DFT results

BaPbZr₂O₆ in Pmm2, No. 25, biaxially strained by +3% in the (001) plane by vdW-DF (remark: doubtful) → average electron effective mass 0.90 m_e
SnGe in I-4m2, No. 119 by PBE → enthalpy of formation 0.17 eV per atom
Cd₄Bi₆ICl in C2, No. 5 by PBE → enthalpy of formation -0.16 eV per atom
InGa₃Se₂S₂ in P3m1, No. 156, under uniaxial strain of -1% in the [11-20] direction by PBE+D3(BJ) → calculated E_gap 0.91 eV